Simulation summary

HSE06 hybrid DFT predicts that N on O's site next to a vacancy of O in monoclinic ZrO2 (space group P21/c) (charge 0, spin 1/2, on the O site with 4 Zr at a mean 2.21 Å and the O site with 3 Zr at a mean 2.09 Å, about C1 symmetry, nucleus: Zr with 6 O at 2.04 to 2.27 Å, with the most spin) (remark: hardly checked against measurements for such a metal; much of the isotropic part may be the PAW potential's error; the isotropic part is numerically unsure by about 3 MHz; the orbital term is left out, and may be large; the isotropic part lacks core polarization) has a ⁹¹Zr isotropic hyperfine coupling constant of -82.8 MHz.